ZrGeTe3Se (space group P21/m)
functional: r²SCAN
calculated density: 5.60 g/cm3
energy relative to the most stable decomposition products: 21 meV atom⁻¹
E_coh: 3.84 eV per atom